Calculated properties

formula; symmetry; method; result
Li3Co3CrO8; C2/m; r2SCAN+U shifted to the HSE06 gap; "real part of the refractive index for E ∥ b at 589 nm 2.68; refractive index n for 589 nm light polarised normal to (001) 2.31; na(589 nm) 2.59"
Li2PbGeSe2S2; C2; r2SCAN shifted to the HSE06 gap+SOC; "principal refractive index at 589 nm (axis inclined 51° to c) 3.01; real part of the refractive index for E ∥ b at 589 nm 3.18; 589 nm refractive index along an indicatrix axis inclined at 13° to a 3.41"
BaBi6O4(PO4)4; P-1; r2SCAN shifted to the HSE06 gap+SOC; "index of refraction at 589 nm along a principal axis tilted 30° from b 2.07; principal refractive index at 589 nm (axis inclined 46° to c) 2.12; principal refractive index at 589 nm (axis inclined 49° to c) 2.14"
LiAgTc2O8; P-3m1; r2SCAN shifted to the HSE06 gap; "ordinary refractive index at 589 nm 2.24; refractive index at 589 nm for light polarized along c 2.09"
AgCuTiTe3; C2/m; r2SCAN+rVV10 shifted to the HSE06 gap; "real part of the refractive index for E ∥ b at 589 nm 3.28; principal refractive index at 589 nm (axis inclined 15° to c) 3.73; 589 nm refractive index along an indicatrix axis inclined at 19° to a 3.95"
NH4PbI3; Pnma; r2SCAN shifted to the HSE06 gap+SOC; "na(589 nm) 2.51; real part of the refractive index for E ∥ b at 589 nm 2.62; refractive index at 589 nm for light polarized along c 2.51"
BaCu(SO4)2; P-1; r2SCAN shifted to the HSE06 gap; "index of refraction at 589 nm along a principal axis tilted 54° from b 1.64; principal refractive index at 589 nm (axis inclined 32° to c) 1.70; 589 nm refractive index along an indicatrix axis inclined at 13° to a 1.72"
Fr3Ca2I2Cl5; I4/mmm; r2SCAN+rVV10 shifted to the HSE06 gap; "ordinary refractive index at 589 nm 1.78; refractive index at 589 nm for light polarized along c 1.80"
SrSnVF6; P-31c; r2SCAN+U shifted to the HSE06 gap; "ordinary refractive index at 589 nm 1.71; refractive index at 589 nm for light polarized along c 1.70"
Li3Mg2WO6; C2/m; r2SCAN+U shifted to the HSE06 gap; "real part of the refractive index for E ∥ b at 589 nm 1.77; RI at 589 nm (close to the ab-plane normal) 1.97; 589 nm refractive index along an indicatrix axis inclined at 9° to a 2.21"
CsTlCeBr6; P-31c; r2SCAN+rVV10 shifted to the HSE06 gap; "ordinary refractive index at 589 nm 2.15; refractive index at 589 nm for light polarized along c 1.94"
Rb3Mn2Br7; I4/mmm; r2SCAN+U+rVV10 shifted to the HSE06 gap; "ordinary refractive index at 589 nm 1.84; refractive index at 589 nm for light polarized along c 1.83"